{"compound": "Al4RhY2Ge2(101) surface", "space_group": "I4/mmm, No. 139", "system": "film thickness 8.1 Å", "method": "HISS", "electronic density of states near the Fermi level (within about 0.2 eV) [states/eV per atom]": 0.474}
{"compound": "Cd3Mg3S4Te2", "space_group": "Cm, No. 8", "system": "point defect In(Mg) (site 1 of 3), 1/9 substitution", "method": "HSE06", "substitution energy [eV]": 2.65}
{"compound": "Rh3EuB", "space_group": "R-3m, No. 166", "method": "PBEsol", "a [angstrom]": 5.910, "unit cell dimension c [angstrom]": 7.240}
{"compound": "CsNaPtAs2", "space_group": "Cmcm", "method": "HSE06", "formation enthalpy [eV/atom]": -0.61}
{"compound": "Ni7Co4Fe(001) surface", "space_group": "P-1, No. 2", "system": "film thickness 12.0 Å", "method": "BEEF-vdW", "remark": "doubtful: it includes the strain energy of another functional's geometry", "surface energy [J m⁻²]": 2.08}
{"compound": "Cu5HfSc4(101) surface", "space_group": "P4/mmm, No. 123", "system": "film thickness 9.4 Å", "method": "MS1", "electronic density of states near the Fermi level (within about 0.2 eV) [states/eV per atom]": 0.866}
{"compound": "PdMoTa2", "space_group": "P4/mmm, No. 123", "system": "point defect Sc(Ta), 1/16 substitution", "method": "r²SCAN+SOC", "electronic density of states near the Fermi level (within about 0.4 eV) [states/eV per atom]": 0.740}
{"compound": "HgZn3SSe3", "space_group": "Pm, No. 6", "method": "WC", "theoretical bandgap [eV]": 0.46}
{"compound": "Sc3IrRh2Sn3", "space_group": "P-62m", "system": "(10-10) surface, 12.8 Å film", "method": "r2SCAN", "mean distance to the closest neighbouring atom [angstrom]": 2.713, "geometric slab thickness excluding atomic radii [angstrom]": 10.98, "minimum interatomic distance [angstrom]": 2.656}
{"compound": "Sb6S2Te7", "space_group": "C2/m", "method": "PBEsol", "remark": "doubtful: the gap is so narrow that the bands may be inverted", "electron effective mass [mₑ]": 0.17}
{"compound": "ScLu3C2F4", "space_group": "Cm, No. 8", "method": "r2SCAN", "θ_D from the mean sound velocity [K]": 415.0}
{"compound": "Rh3Co4", "space_group": "R-3m", "system": "(11-20) surface, 5.2 Å film", "method": "r²SCAN+rVV10", "magnetization M [μB per atom]": 1.60}
{"compound": "SnV2TaS8", "space_group": "P2/m, No. 10", "system": "point defect Ga(V) (site 2 of 2), 1/4 substitution", "method": "r²SCAN+D3(BJ)", "a [angstrom]": 6.117, "lattice constant b [angstrom]": 3.468, "unit cell dimension c [angstrom]": 11.45, "⟨d⟩ from the doped site to its 6 NNs [angstrom]": 2.465, "relative variation of the volume per atom [%]": 1.812}
{"compound": "TiRh2Ni", "space_group": "P4/mmm", "system": "neutral Ni vacancy, 32-atom cell, from the pure elements", "method": "r²SCAN+rVV10", "formation enthalpy [eV]": 2.40}
{"compound": "Ba2PdO3", "space_group": "Immm", "system": "(001) surface, 13.2 Å film", "method": "PBEsol", "surface energy [J m⁻²]": 0.46}
{"compound": "Ag2V3(110) surface", "space_group": "I4/mmm, No. 139", "system": "film thickness 4.2 Å", "method": "r2SCAN", "mean distance to the closest neighbouring atom [angstrom]": 2.448, "geometric slab thickness excluding atomic radii [angstrom]": 2.251, "minimum interatomic distance [angstrom]": 2.281}
{"compound": "Ir8W(001) surface", "space_group": "I4/mmm, No. 139", "system": "film thickness 3.8 Å", "method": "LDA", "remark": "doubtful: it includes the strain energy of another functional's geometry", "surface energy [J m⁻²]": 4.04}
{"compound": "Mg2FeTaO6", "space_group": "R3", "system": "neutral Ta vacancy, 40-atom cell", "method": "HSE06", "remark": "not the ground state", "theoretical max. energy gap near E_F [eV]": 1.871, "theoretical energy of the lowest unoccupied state relative to the highest occupied state [eV]": 0.000, "net spin magnetic moment per cell [μB]": 15, "max. atomic spin moment m_s [μB]": 4.219}
{"compound": "Pt2AgTe3", "space_group": "P-3m1", "system": "neutral Te vacancy, 36-atom cell", "method": "PBEsol", "remark": "doubtful: the average over energy may be far from the value at the Fermi level itself, and can even change the other way", "electronic density of states near the Fermi level (within about 0.4 eV) [states/eV per atom]": 0.329}
{"compound": "Ga6Pd4Ca", "space_group": "P-6m2, No. 187", "system": "point defect Au(Pd) (9-fold site), 1/12 substitution", "method": "r2SCAN", "a [angstrom]": 7.371, "unit cell dimension c [angstrom]": 4.006, "⟨d⟩ from the doped site to its 9 NNs [angstrom]": 2.688, "relative variation of the volume per atom [%]": 0.833}
{"compound": "wurtzite ZnS", "system": "point defect Zr(Zn), 1/18 substitution", "method": "revM11", "net spin magnetic moment per cell [μB]": 2, "max. atomic spin moment m_s [μB]": 1.234}
{"compound": "KNbO3", "space_group": "Fd-3m", "system": "Zr substituting for Nb, 1 in 8", "method": "BEEF-vdW", "net spin magnetic moment per cell [μB]": 0.998, "max. atomic spin moment m_s [μB]": 0.052}
{"compound": "Ni4SrSbAs2", "space_group": "P4/mmm, No. 123", "system": "neutral point defect O(i), 32-atom simulation cell, with respect to the elemental phases", "method": "r²SCAN+rVV10", "formation enthalpy [eV]": -1.55}
{"compound": "MgAgCl3", "space_group": "P-31m", "system": "(10-10) surface, 17.0 Å film", "method": "PBEsol", "ionization potential (IP) [eV]": 7.07}